## monoclinic ZnNi8Ir2 (C2/m), (001) facet, 10.9 Å film
HISS results
calculated band gap: 0.00 eV

## tetragonal NiPd2VGe2 (P-4m2), (001) facet, 6.6 Å film
HSE06 hybrid DFT results
calculated band gap: 0.00 eV